We ran optB88-vdW//rev-vdW-DF2 on the step CH₃OH* → CH₂OH* + H* on hfac-precovered Rh(211) (1.7 hfac/nm²) (1.78 nm² cell, hfac: hexafluoroacetylacetonate) (remark: the same calculation in rev-vdW-DF2 missed its lab check on clean surfaces' barriers; the layer has a lower arrangement that the search missed; the layer rearranges into a higher form than its reference, and a lower one may exist; the search may have missed a lower arrangement of the layer) and found that its energy barrier for the surface reaction from the adsorbed initial state is 0.73 eV and its reverse barrier height, Eb,rev, from products at infinite separation on the surface is 0.71 eV.
We ran r2SCAN+rVV10 on the 8-formula-unit perovskite BaZrO₃ cell containing 2 H in interstitial positions and 1 vacant Ba site (lowest arrangement found, stress-free, space group Pmm2) (remark: not checked against measurements) and found that its effective coordination number of Zr is 5.9, its largest deviation of Zr from its ideal lattice site is 0.10 Å, its largest deviation of O from its ideal lattice site is 0.42 Å, its average H–ligand bond length is 0.969 Å, its shortest H–ligand distance is 0.969 Å and its effective coordination number of H is 1.